According to DFT (r2SCAN), Ca₂LaO₆Sb (Pc, monoclinic) has a single-crystal elastic constant C46 of -5.5 GPa. According to r2SCAN+U and HSE06, Cr₂HfO₉Sr₃ (C2, monoclinic) has a single-crystal elastic constant C44 of 116 GPa, a single-crystal elastic constant C55 of 111 GPa, a single-crystal elastic constant C66 of 111 GPa, a single-crystal elastic constant C15 of 6.6 GPa, a single-crystal elastic constant C25 of -0.5 GPa and a single-crystal elastic constant C35 of 2.0 GPa. At the r2SCAN+U and HSE06 level, K3CrO4 (Fmm2) shows a single-crystal elastic constant C11 of 55.2 GPa, a single-crystal elastic constant C12 of 34.5 GPa, a single-crystal elastic constant C13 of 19.2 GPa, a single-crystal elastic constant C22 of 84.6 GPa, a single-crystal elastic constant C23 of 18.9 GPa and a single-crystal elastic constant C33 of 49.3 GPa. According to r2SCAN+rVV10 and r2SCAN, HgP₂ (R3m, rhombohedral) has a single-crystal elastic constant C11 of 121 GPa, a single-crystal elastic constant C12 of 22.8 GPa, a single-crystal elastic constant C13 of 9.5 GPa, a single-crystal elastic constant C33 of 35.2 GPa, a single-crystal elastic constant C44 of 3.9 GPa and a single-crystal elastic constant C14 of 0.4 GPa. At the DFT (r2SCAN) level, As₂O₆TiZn (Cm, monoclinic) shows a single-crystal elastic constant C46 of 9.1 GPa. At the DFT (r2SCAN) level, P₂S₇Zn₂ (C2, monoclinic) shows a single-crystal elastic constant C46 of 2.8 GPa. At the DFT (r2SCAN) level, CASN (P2₁, monoclinic) shows a single-crystal elastic constant C44 of 91.3 GPa, a single-crystal elastic constant C55 of 72.3 GPa, a single-crystal elastic constant C66 of 120 GPa, a single-crystal elastic constant C15 of 6.4 GPa, a single-crystal elastic constant C25 of -4.3 GPa and a single-crystal elastic constant C35 of 1.1 GPa. At the r2SCAN+U and HSE06 level, MnCr2TiO6 (R3) shows a single-crystal elastic constant C11 of 343 GPa, a single-crystal elastic constant C12 of 162 GPa, a single-crystal elastic constant C13 of 144 GPa, a single-crystal elastic constant C33 of 298 GPa, a single-crystal elastic constant C44 of 98.6 GPa and a single-crystal elastic constant C14 of -3.2 GPa. According to DFT (r2SCAN), lanthanum diphosphide (Cc, monoclinic) has a single-crystal elastic constant C11 of 121 GPa, a single-crystal elastic constant C12 of 46.9 GPa, a single-crystal elastic constant C13 of 43.9 GPa, a single-crystal elastic constant C22 of 122 GPa, a single-crystal elastic constant C23 of 41.3 GPa and a single-crystal elastic constant C33 of 130 GPa. At the r2SCAN+U and HSE06 level, Mo₂O₈Ta (Cm, monoclinic) shows a single-crystal elastic constant C44 of 16.4 GPa, a single-crystal elastic constant C55 of 48.1 GPa, a single-crystal elastic constant C66 of 36.2 GPa, a single-crystal elastic constant C15 of 45.1 GPa, a single-crystal elastic constant C25 of -5.5 GPa and a single-crystal elastic constant C35 of 25.0 GPa. According to DFT (r2SCAN), KZn2(BO3)Br2 (R32) has a single-crystal elastic constant C11 of 89.6 GPa, a single-crystal elastic constant C12 of 36.4 GPa, a single-crystal elastic constant C13 of 20.4 GPa, a single-crystal elastic constant C33 of 31.6 GPa, a single-crystal elastic constant C44 of 6.3 GPa and a single-crystal elastic constant C14 of 3.1 GPa. At the r2SCAN+rVV10 and r2SCAN level, ordered CdTe₀.₇₅Se₀.₂₅ (R3m, rhombohedral) shows a single-crystal elastic constant C11 of 67.3 GPa, a single-crystal elastic constant C12 of 35.4 GPa, a single-crystal elastic constant C13 of 31.8 GPa, a single-crystal elastic constant C33 of 71.5 GPa, a single-crystal elastic constant C44 of 11.7 GPa and a single-crystal elastic constant C14 of 5.6 GPa. At the r2SCAN+rVV10 and r2SCAN level, BiCa₄OSb (I4mm, tetragonal) shows a single-crystal elastic constant C11 of 110 GPa, a single-crystal elastic constant C12 of 26.5 GPa, a single-crystal elastic constant C13 of 27.8 GPa, a single-crystal elastic constant C33 of 71.8 GPa, a single-crystal elastic constant C44 of 30.2 GPa and a single-crystal elastic constant C66 of 46.1 GPa. At the r2SCAN and HSE06 level, alpha-copper nitrate shows a single-crystal elastic constant C44 of 16.9 GPa, a single-crystal elastic constant C55 of 8.9 GPa and a single-crystal elastic constant C66 of 4.8 GPa. According to DFT (r2SCAN), LaNb₃O₉ (C2, monoclinic) has a single-crystal elastic constant C11 of 324 GPa, a single-crystal elastic constant C12 of 138 GPa, a single-crystal elastic constant C13 of 133 GPa, a single-crystal elastic constant C22 of 207 GPa, a single-crystal elastic constant C23 of 103 GPa and a single-crystal elastic constant C33 of 254 GPa. At the r2SCAN+U and HSE06 level, H₃NiO₇STb (P2₁2₁2₁, orthorhombic) shows a single-crystal elastic constant C11 of 126 GPa, a single-crystal elastic constant C12 of 39.3 GPa, a single-crystal elastic constant C13 of 20.4 GPa, a single-crystal elastic constant C22 of 139 GPa, a single-crystal elastic constant C23 of 22.6 GPa and a single-crystal elastic constant C33 of 62.0 GPa. According to r2SCAN+U and HSE06, bastnäsite-(Ce) (cerium carbonate fluoride) has a single-crystal elastic constant C11 of 174 GPa, a single-crystal elastic constant C12 of 85.8 GPa, a single-crystal elastic constant C13 of 56.2 GPa, a single-crystal elastic constant C33 of 266 GPa and a single-crystal elastic constant C44 of 35.7 GPa. According to r2SCAN+rVV10 and r2SCAN, CdTe₃Zn₂ (Cc, monoclinic) has a single-crystal elastic constant C11 of 81.1 GPa, a single-crystal elastic constant C12 of 35.8 GPa, a single-crystal elastic constant C13 of 29.8 GPa, a single-crystal elastic constant C22 of 81.8 GPa, a single-crystal elastic constant C23 of 30.2 GPa and a single-crystal elastic constant C33 of 85.3 GPa. According to DFT (r2SCAN), MoO₃₃Ta₁₂ (C2, monoclinic) has a single-crystal elastic constant C46 of 2.3 GPa. According to r2SCAN+rVV10 and r2SCAN, ordered W₀.₂₅Mo₀.₇₅Se₂ (P-6m2, hexagonal) has a single-crystal elastic constant C11 of 190 GPa, a single-crystal elastic constant C12 of 45.1 GPa, a single-crystal elastic constant C13 of 11.3 GPa, a single-crystal elastic constant C33 of 48.0 GPa and a single-crystal elastic constant C44 of 15.8 GPa. At the r2SCAN+rVV10 and r2SCAN level, In3AsP2 (Cc) shows a single-crystal elastic constant C11 of 117 GPa, a single-crystal elastic constant C12 of 46.1 GPa, a single-crystal elastic constant C13 of 38.4 GPa, a single-crystal elastic constant C22 of 117 GPa, a single-crystal elastic constant C23 of 38.5 GPa and a single-crystal elastic constant C33 of 125 GPa. According to DFT (r2SCAN), K4CdV5O15Cl (P4) has a single-crystal elastic constant C11 of 99.5 GPa, a single-crystal elastic constant C12 of 43.1 GPa, a single-crystal elastic constant C13 of 19.7 GPa, a single-crystal elastic constant C33 of 37.0 GPa, a single-crystal elastic constant C44 of 13.7 GPa and a single-crystal elastic constant C66 of 29.0 GPa. According to r2SCAN+rVV10 and r2SCAN, GeSe₄Sr₃ (Pmm2, orthorhombic) has a single-crystal elastic constant C44 of 15.5 GPa, a single-crystal elastic constant C55 of 43.7 GPa and a single-crystal elastic constant C66 of 18.9 GPa. According to r2SCAN+rVV10 and r2SCAN, In₂STe₂ (Imm2, orthorhombic) has a single-crystal elastic constant C11 of 55.7 GPa, a single-crystal elastic constant C12 of 6.6 GPa, a single-crystal elastic constant C13 of 16.9 GPa, a single-crystal elastic constant C22 of 74.3 GPa, a single-crystal elastic constant C23 of 17.4 GPa and a single-crystal elastic constant C33 of 26.4 GPa. According to DFT (r2SCAN), LiNa₃O₇P₂ (C222₁, orthorhombic) has a single-crystal elastic constant C44 of 18.4 GPa, a single-crystal elastic constant C55 of 40.1 GPa and a single-crystal elastic constant C66 of 22.6 GPa. According to DFT (r2SCAN), Cu₂HgS₃SeSi (Cm, monoclinic) has a single-crystal elastic constant C44 of 37.8 GPa, a single-crystal elastic constant C55 of 37.1 GPa, a single-crystal elastic constant C66 of 18.5 GPa, a single-crystal elastic constant C15 of -1.2 GPa, a single-crystal elastic constant C25 of -0.2 GPa and a single-crystal elastic constant C35 of -0.8 GPa. At the DFT (r2SCAN) level, Cu2ZnGeSe2S2 (Fmm2) shows a single-crystal elastic constant C11 of 123 GPa, a single-crystal elastic constant C12 of 35.6 GPa, a single-crystal elastic constant C13 of 61.0 GPa, a single-crystal elastic constant C22 of 136 GPa, a single-crystal elastic constant C23 of 60.8 GPa and a single-crystal elastic constant C33 of 103 GPa. At the r2SCAN and HSE06 level, CoGeLi₂S₄ (Pc, monoclinic) shows a single-crystal elastic constant C44 of 23.9 GPa, a single-crystal elastic constant C55 of 22.1 GPa, a single-crystal elastic constant C66 of 16.8 GPa, a single-crystal elastic constant C15 of 0.0 GPa, a single-crystal elastic constant C25 of -0.2 GPa and a single-crystal elastic constant C35 of 0.9 GPa. According to DFT (r2SCAN), AlCNSi (P3m1, trigonal) has a single-crystal elastic constant C11 of 469 GPa, a single-crystal elastic constant C12 of 120 GPa, a single-crystal elastic constant C13 of 80.5 GPa, a single-crystal elastic constant C33 of 458 GPa, a single-crystal elastic constant C44 of 127 GPa and a single-crystal elastic constant C14 of -7.1 GPa. At the DFT (r2SCAN) level, Ga₂Se₆Zn₃ (R3, rhombohedral) shows a single-crystal elastic constant C11 of 77.9 GPa, a single-crystal elastic constant C12 of 30.8 GPa, a single-crystal elastic constant C13 of 23.1 GPa, a single-crystal elastic constant C33 of 109 GPa, a single-crystal elastic constant C44 of 23.8 GPa and a single-crystal elastic constant C14 of 0.1 GPa. According to DFT (r2SCAN), BaSrPdF6 (Aea2) has a single-crystal elastic constant C11 of 83.8 GPa, a single-crystal elastic constant C12 of 52.5 GPa, a single-crystal elastic constant C13 of 52.8 GPa, a single-crystal elastic constant C22 of 83.4 GPa, a single-crystal elastic constant C23 of 52.9 GPa and a single-crystal elastic constant C33 of 113 GPa. At the r2SCAN+U and HSE06 level, BiFeNi₂O₆ (R3, rhombohedral) shows a single-crystal elastic constant C15 of -6.4 GPa.